Calculated properties

[r2SCAN-D4//ωB97X-D3(BJ)] initial adduct of WCl5 with SiH3NHSiH3 in their gas-phase reaction to form W(N(SiH3)2)Cl4 and HCl, doublet; second reactant: a molecular model of an imide bridge; surface modeled: silicon nitride (remark: not checked against measurements; strong spin-orbit coupling is left out): enthalpy change from the free reactants at 298 K = -65.8 kJ mol⁻¹
[PW6B95-D3(BJ)//ωB97X-D3(BJ)] reactant-side complex (gas-phase ligand exchange, SiH2I2 + Al(C2H5)3 → SiHI2CH2CH3 + AlH(C2H5)2), singlet (remark: not checked against measurements): enthalpy change from the free reactants at 298 K = -37.0 kJ mol⁻¹
[r2SCAN-D4//ωB97X-D3(BJ) (ωB97X-V for some structures)] gas-phase ligand-exchange intermediate (reactants WCl5 + AlH3, products WHCl4 + AlH2Cl), doublet, with both the old and the new bonds, off the path (remark: not checked against measurements; strong spin-orbit coupling is left out): enthalpy change from the free reactants at 298 K = -148.9 kJ mol⁻¹
[r2SCAN-D4//ωB97X-D3(BJ)] reactant complex of the gas-phase abstraction Ru(chd)(CO)3 + CH3 → Ru(cyclo[CH2CHCHCHCHCH])(CO)3 + CH4, doublet; chd: 1,3-cyclohexadiene (remark: not checked against measurements): enthalpy change from the free reactants at 298 K = -2.6 kJ mol⁻¹
[ωB97M-V//ωB97X-D3(BJ)] an intermediate of the gas-phase ligand exchange In(CH3)3 + Al(C2H5)3 → In(C2H5)(CH3)2 + Al(C2H5)2(CH3), singlet, with both the old and the new bonds (remark: not checked against measurements): enthalpy change from the free reactants at 298 K = -62.1 kJ mol⁻¹
[PW6B95-D3(BJ)//ωB97X-D3(BJ)] reactant-side complex (gas-phase ligand exchange, BBr3 + AlCl3 → BBr2Cl + AlBrCl2), singlet (remark: not checked against measurements): enthalpy change from the free reactants at 298 K = -34.8 kJ mol⁻¹
[ωB97M-V//ωB97X-D3(BJ)] reactant-side complex (gas-phase ligand exchange, MoOCl3 + Al(CH3)3 → MoO(CH3)Cl2 + Al(CH3)2Cl), doublet (remark: not checked against measurements): enthalpy change from the free reactants at 298 K = -98.6 kJ mol⁻¹
[ωB97M-V//ωB97X-D3(BJ)] pre-reactive complex for the oxidative addition reaction Co(CO)3 + N2H4 → Co(NH2)2(CO)3 in the gas phase, doublet (remark: not checked against measurements): enthalpy change from the free reactants at 298 K = -67.3 kJ mol⁻¹
[ωB97M-V//ωB97X-D3(BJ)] gas-phase ligand-exchange intermediate (reactants MoOCl3 + BH3, products MoH(O)Cl2 + BH2Cl), doublet, with both the old and the new bonds (remark: not checked against measurements): enthalpy change from the free reactants at 298 K = -98.2 kJ mol⁻¹
[PW6B95-D3(BJ)//ωB97X-D3(BJ)] complex between the products HfI3 and SiI(NH2)3 of the gas-phase reaction of HfI4 with Si(NH2)3, doublet; second reactant: a molecular model of a K centre, which is a threefold Si with an unpaired electron; surface modeled: silicon nitride (remark: not checked against measurements; strong spin-orbit coupling is left out): enthalpy change from the free reactants at 298 K = -137.9 kJ mol⁻¹
[ωB97M-V//ωB97X-D3(BJ)] reactant-side complex (gas-phase ligand exchange, RhCl(CO)2 + Al(CH3)3 → Rh(CH3)(CO)2 + Al(CH3)2Cl), singlet (remark: not checked against measurements): enthalpy change from the free reactants at 298 K = -133.2 kJ mol⁻¹
[ωB97M-V//ωB97X-D3(BJ)] pre-reactive complex for the oxidative addition reaction Ni(CO)3 + Si2H6 → Ni(SiH3)2(CO)3 in the gas phase, singlet (remark: not checked against measurements): enthalpy change from the free reactants at 298 K = -38.4 kJ mol⁻¹